DFT results

Within r2SCAN+rVV10, Y/V co-substituted Pca2₁ ZrO2 (Y on 9.38% of cation sites, V on 9.38% of cation sites) (stress-free, single Zr26Y3V3O64 special quasirandom structure, collective polarization reversal through the nonpolar tetragonal intermediate) (remark: the polar phase is strongly distorted) is found to have a mean travel of the anions relative to the cations of 0.402 Å and an effective charge of an anion over its travel of -1.97 e. The reaction WCl5 → WCl4* + Cl* (dissociative adsorption) on bare Au(111) facet (surface cell area 1.16 nm²) was studied in transition-state theory on r2SCAN+rVV10 (remark: this method missed its lab check on barriers), where its log10 of the rate constant of crossing the barrier in s⁻¹ (from the adsorbed state, 100 °C) equals 5.7, its log10 of the rate constant of crossing the barrier in s⁻¹ (from the adsorbed state, 200 °C) equals 7.1, its log10 of the rate constant of crossing the barrier in s⁻¹ (from the adsorbed state, 300 °C) equals 8.0 and its log10 of the rate constant of crossing the barrier in s⁻¹ (from the adsorbed state, 400 °C) equals 8.6. An O atom (bonded to 1 In and 2 Ga; 2.40 Å from the defect) at interstitial H (charge -1; as a hydroxyl; nearest metals Ga at 2.6 Å, In at 2.6 Å, In at 2.6 Å, Ga at 3.1 Å and In at 3.2 Å) in a-In-Ga-O (cation ratio In:Ga = 1:1) was studied in DFT-r2SCAN (remark: such values missed their lab check; a learned potential made the glass; it may ionize in a larger cell; metals trap two of the electrons, and in HSE06 such forms are almost never as stable as charge +1; includes a lasting rearrangement of the glass), where its quadrupole coupling C_Q of ¹⁷O equals 5.22 MHz and its field-gradient asymmetry η equals 0.19. Within r2SCAN+rVV10, the removal of one surface atom as CCl2(g) on initially bare diamond(100), with symmetric dimers (2×1), after adsorbing 7.9 HCl per nm² (1.01 nm² cell) (remark: not checked against measurements; an upper bound; r2SCAN+rVV10's magnetism here may be an artefact) is found to have a removal energy (at the easiest site found, with any ligands taken from the surface) of 9.66 eV. Within HSE06 on r2SCAN geometries, an O atom (bonded to 1 In and 2 Ga at 1.83 to 2.18 Å) (the higher in coupling of 2 such) in a-In-Ga-O (cation ratio In:Ga = 1:2) (pristine, quenched model 8) (remark: such values missed their lab check; a learned potential made the glass) is found to have a quadrupole coupling C_Q of ¹⁷O of 6.49 MHz. Within rev-vdW-DF2//r2SCAN+rVV10, the etch step HCl(g) → Cl (on 1 Zr) + H (on 1 O), with the surface's Zr-F, Zr-F and Zr-F formed, and F-Zr, Zr-F and Zr-F parted (HCl splitting its H-Cl bond, starting over Zr and O) on fluorinated m-ZrO2(-111) with F density 18.0 nm⁻² (1.33 nm² supercell) (remark: not checked against measurements; a higher saddle may lie on the way; the saddle covers only a later part of the step; the surface is metastable, as it has a lower form) is found to have an activation barrier (from the adsorbed state) of 0.98 eV, a transition-state energy (relative to the separated reactants) of 0.68 eV and an overall barrier (largest rise from any state to a later one) of 0.98 eV. the reaction SiH4* → SiH3* + H* on Si-terminated NbSi2(10-12) precovered with 5.2 I per nm² (1.53 nm² cell) was studied in r2SCAN+rVV10//rev-vdW-DF2 (remark: the same calculation in rev-vdW-DF2 missed its lab check on clean surfaces' barriers; the surface itself rearranges; the layer rearranges into a higher form than its reference, and a lower one may exist), where its energy of the transition state relative to the gas-phase reactant equals -0.14 eV and its energy of the transition state less that on the clean surface, both relative to the gas equals 0.73 eV. Zn on Si's site in zinc-blende SiGe (F-43m) (an ordered alloy, charge 0, spin 1, about C3v symmetry, nucleus: Si with 4 Ge at 2.39 to 2.41 Å, 4.68 Å from the atom with the most spin, mean of 3 alike) was studied in PBEsol on HSE06 geometries (remark: probably depends on the cell's size; the isotropic part lacks core polarization), where its isotropic ²⁹Si hyperfine coupling a equals -1.45 MHz and its axial ²⁹Si hyperfine coupling b (A∥ = a + 2b) equals -0.93 MHz. HfO2, tetragonal, S.G. P42/nmc, cation sites 3.12% Sc and 3.12% P (relaxed lattice parameters and positions (zero stress), one Hf30ScPO64 SQS, no configurational averaging) was studied in r2SCAN+rVV10 (remark: this method missed its lab check), where its energy relative to the polar Pca21 phase equals -2.5 meV per formula unit. Within harmonic transition-state theory on rev-vdW-DF2, the reaction Hf(CH3O)(MeCp)2(NH)* + H* → Hf(MeCp)2(NH)* + CH3OH* on Hf/N-terminated HfN(100) (remark: this method missed its lab check on barriers; an adsorbate's ring lies on the surface, and has nearly left its metal; a much lower path may exist; only an estimate, as no saddle converged) is found to have a log10 of the backward rate constant in s⁻¹ (300 °C, per site at unit coverages) of -2.6. Within HSE06-D3(BJ)//r2SCAN+rVV10, the etch step (*N)2(*NH)Hf(NH2) + HCl(g) → (*N)2(*NH)HfCl + NH3(g) (HCl replacing NH2; Hf in place of the reacting Si atom; the site also has a dative bond to *NH) on β-Si3N4(0001) surface with 6.0 NH2 groups and 6.0 NH groups per nm² (1.50 nm² supercell) is found to have a calculated gap of the thin slab with its surface states (before the step) of 4.13 eV, a highest occupied level of the slab (before the step, relative to vacuum) of -4.86 eV, a lowest unoccupied level of the slab (before the step, relative to vacuum) of -0.73 eV, a calculated gap of the thin slab with its surface states (after the step, with any gaseous product gone) of 4.47 eV, a highest occupied level of the slab (after the step, with any gaseous product gone, relative to vacuum) of -5.33 eV and a lowest unoccupied level of the slab (after the step, with any gaseous product gone, relative to vacuum) of -0.86 eV. the gas-phase reaction MoOCl4 + SiH3OSiOSiH3 → MoO(SiCl(OSiH3)2)Cl3 (second reactant: a molecular model of a twofold Si, which is a silylene; surface modeled: silica) was studied in transition-state theory with Eckart tunneling on r2SCAN-D4//ωB97X-D3(BJ) (remark: not checked against measurements; overstated, as the saddle lies below the reactants), where its log10 of the rate constant in cm³ molecule⁻¹ s⁻¹ (100 °C, high-pressure limit) equals -9.6, its log10 of the rate constant in cm³ molecule⁻¹ s⁻¹ (200 °C, high-pressure limit) equals -9.6, its log10 of the rate constant in cm³ molecule⁻¹ s⁻¹ (300 °C, high-pressure limit) equals -9.9 and its log10 of the rate constant in cm³ molecule⁻¹ s⁻¹ (400 °C, high-pressure limit) equals -10.5. the reaction HCOOH* → HCOO* + H* on Mo(321) precovered with 10.8 F per nm² (1.11 nm² cell) was studied in rev-vdW-DF2 (remark: not checked against measurements), where its reaction energy (each species adsorbed separately) equals -0.56 eV. Mo(PF3)* on the Mo/N-terminated β-Mo2N(001) surface was studied in rev-vdW-DF2, where its shortest bond from adsorbate P to surface Mo equals 2.24 Å, its shortest bond from adsorbate F to surface Mo equals 2.45 Å, its Mo-P bond length within the adsorbate equals 3.13 Å and its longest F-P bond length within the adsorbate equals 1.68 Å. Within TASK, V_O + N near the interface of amorphous SiO2 on single-layer MoS2 (a-SiO2 side of interface 1, d = 1.8 Å) (remark: one site in one model; shallow levels aren't counted) is found to have a stable charge with the Fermi level at the VBM of monolayer MoS2 of 0.00 e and a stable charge with the Fermi level at the CBM of monolayer MoS2 of -1 e. An O atom (of a hydroxyl; neighbours Ga at 1.90 Å (which has 3 O), Ga at 1.97 Å (5 O); H at 0.968 Å; 0.97 Å from the defect) at interstitial H (charge -1; as a hydroxyl; nearest metals Ga at 2.4 Å, Ga at 2.5 Å, Zn at 2.8 Å, Ga at 2.9 Å and Ga at 3.0 Å) in a-Ga-Zn-O (cation ratio Ga:Zn = 5:1) was studied in LAK on r2SCAN geometries (remark: such values missed their lab check; a learned potential made the glass; metals trap two of the electrons; includes a lasting rearrangement of the glass), where its quadrupole coupling C_Q of ¹⁷O equals -6.70 MHz and its field-gradient asymmetry η equals 0.69.